First-principles data

metal-insulator-metal stack (amorphous Al2O3, Mo(110) electrodes, O excess of 6.2 atoms/nm²), O atom (bonded to 2 Al at 1.72 to 1.86 Å and 1 La at 2.29 Å; bonded to the added La; 3.5 Å into the amorphous Al2O3 from the electrode's outer plane) at La on Al's site (2.4 Å into the amorphous Al2O3 from the electrode's outer plane) in a stack by PBEsol ΔSCF on r²SCAN geometries (remark: atoms' shifts narrowly missed their lab check; one small model of the interface; the stack has a lower, rebuilt form; the shift's zero is unsure by a few tenths of an eV) -> O 1s binding energy shift with respect to the average in defect-free amorphous Al2O3 at 3–5.5 Å from the metal -1.14 eV, initial-state part of the O 1s XPS chemical shift, measured from the mean line position 3–5.5 Å away from the metal in amorphous Al2O3 with the defect absent -0.84 eV, screening part of the O 1s XPS chemical shift, measured from the mean line position 3–5.5 Å away from the metal in amorphous Al2O3 with the defect absent -0.30 eV
TiAl3 in I4/mmm, D022 structure, in shear on (010) along [100], other stresses relaxed by r2SCAN -> τ_true(γ = 21%) 21.3 GPa, τ_true(γ = 24.5%) 21.7 GPa, τ_true(γ = 28%) 21.0 GPa
bare Ge(100) in the p(2×2) buckled-dimer reconstruction, N atom (bonded to H, N and C) of intact adsorbed benzotriazole, adsorption density 0.78 nm⁻² by r²SCAN ΔSCF on r²SCAN+rVV10 geometries (remark: its lab check passed, but had no case like this; less sure, as electrons probably drifted into a level that the hole pulls down) -> N 1s binding energy (referenced to the vacuum level of the adsorbate-free surface, calibrated to one measured line) 406.44 eV
Cl at the Σ17 (530)[001] symmetric tilt grain boundary in bcc W, substituting for W, 3.42 solute atoms per nm² by r2SCAN (remark: the solute changed the boundary's structure) -> shortest Cl–W interatomic distance 2.42 Å, Q_Bader of solute Cl -0.85 e, GB expansion along the plane normal, referenced to the clean GB 0.03 Å
amorphous gallium zinc oxide with an atomic Ga:Zn ratio of 5:1, O atom (bonded to 3 Ga; 2.64 Å from the defect) (the higher in coupling of 2 such) at an O vacancy with one H 4.0 Å away (charge +1; as H on metal; the missing O was bonded to 3 Ga; the metals nearest to the vacant site are Ga at 1.7 Å, Ga at 2.1 Å, Ga at 2.4 Å, Ga at 3.0 Å and Ga at 3.4 Å) by LAK on r²SCAN geometries (remark: such values missed their lab check; a learned potential made the glass; includes a lasting rearrangement of the glass) -> NQCC C_Q for ¹⁷O 4.78 MHz
2H-aluminum nitride, Sc–Li defect pair (ScAl–LiAl), charge -1, spin 1/2, about Cs symmetry, nucleus: Li with 4 N at 1.95 to 2.29 Å, part of the defect, 2.29 Å from the atom with the most spin by r²SCAN on HSE06 geometries -> contact hyperfine coupling to the lithium-7 nucleus -5.29 MHz, ⁷Li dipolar hyperfine coupling T (A∥ = a_iso + 2T) 2.19 MHz, ⁷Li quadrupole coupling constant (QCC) -0.37 MHz, Voronoi atomic spin population ρ 0.016 electrons
ZrO2 + 6.25 at.% Mg (cation basis), orthorhombic Pbca, antipolar, with 3.12% of O sites empty to balance the dopant charge, Zr30Mg2O62 SQS supercell, one configuration, matched to the polar phase's (111) plane at -2% biaxial strain, own lowest-energy orientation by r2SCAN (remark: not checked against measurements) -> shortest cell edge in the pseudocubic setting 5.038 Å, pseudocubic lattice parameter b_pc, with a_pc ≤ b_pc ≤ c_pc 5.098 Å, largest pseudocubic lattice parameter 5.204 Å
aqueous complexation reaction [Ge(OH)6]²⁻ + C3H6O3 = [Ge(C3H4O3)(OH)4]²⁻ + 2 H2O, ligand, in any protonation state: L-lactate by ωB97M-V/SMD//B3LYP-D4 with 12 explicit outer waters (remark: not checked against measurements, and ωB97M-V/SMD's mean absolute error on binding constants is 2.5 log units) -> log K at 25 °C 12.0, ΔG° of reaction at 25 °C -68.3 kJ mol⁻¹
α-cristobalite SiO2(101) at a hydroxyl coverage of 4.9 nm⁻² (one OH per silanol Si), reaction O-H* + O-AlMe2* → (O)2AlMe* + CH4 (later ligand exchange; following O-H* + AlMe3 → O-AlMe2* + CH4; the grafted Al is bonded to one O and one OH of the surface), 1.63 nm² supercell by RPBE//r²SCAN+rVV10 (remark: r2SCAN+rVV10 missed its lab check on barriers) -> barrier height ΔE‡ 0.56 eV, reverse activation energy relative to the adsorbed products 1.52 eV
monoclinic (P21/c) HfO2 with La on 12.5% of the cation sites and compensating vacancies on 3.12% of the O sites, with the dopants filling adjacent cation planes in turn, normal to the polar phase's c axis, stress-free, Hf28La4O62 cell by HSE06 (remark: not checked against measurements) -> average ion-clamped dielectric constant ε_∞ 4.22
ferroelectric LiTaO3 in R3c, Au on Li's site by r²SCAN with HSE06 band edges (remark: such peaks were too low in GaN) -> peak emission energy E_em for electron capture at charge +2 (if radiative) 1.88 eV
an O vacancy holding one H in amorphous In-Mg oxide (In:Mg = 5:1) by r2SCAN (remark: a learned potential made the glass; not checked against measurements) -> standard deviation across sites of the minimum activation energy for a single hop of H from a metal to a hydroxyl, in the +1 charge state 0.16 eV
Pd4 adsorbed on single-layer 1T-PtSe2, most stable structure located, not reacted with the substrate by rev-vdW-DF2 (remark: the same calculation in r2SCAN+rVV10 missed its lab check) -> binding energy per atom relative to isolated adatoms (positive = bound) 0.27 eV, formation energy per metal atom (reference: bulk metal) 1.29 eV, energy released per atom on forming the adsorbed cluster from free gas-phase atoms (positive if exothermic) 2.73 eV
AlOF (amorphous), ligand transfer F* + Si(CH3)3(NMe2) → NMe2* + SiF(CH3)3, which hands NMe2 to a top Al atom (originally bonded to 4 F and 2 O), 1.39 nm² surface cell by RPBE//r²SCAN+rVV10 (remark: r2SCAN+rVV10 missed its lab check on barriers; a lower path may exist; one site of one small amorphous model; the starting site has a lower form) -> activation energy from the adsorbed state 2.37 eV, saddle-point energy relative to the separated reactants 2.75 eV, reverse activation energy from the adsorbed products 2.76 eV, overall barrier height with desorption, max(E_j − E_i) for state j after state i 2.75 eV
(-111) HfF4, ligand transfer F* + Hhfac → hfac* + HF, which hands hfac to a top Hf atom (originally bonded to 6 F), 1.78 nm² surface cell by HSE06-D3(BJ)//r²SCAN+rVV10 (remark: r2SCAN+rVV10 missed its lab check on barriers; a more strongly bound state lies off this path) -> overall barrier height with desorption, max(E_j − E_i) for state j after state i 0.73 eV
bare GaN(10-10), ordered monolayer of the carboxylic acid C13H23F3O2 (R-COOH → RCOO* + H*, R = 12,12,12-trifluorododecyl, H* on a surface anion), 3.04 molecules per nm², 1 per cell by optB88-vdW on rev-vdW-DF2 geometries (remark: this kind of calculation missed its lab check; such changes were mostly too negative) -> WF shift vs. uncoated substrate (flat-band vacuum-level step) -0.79 eV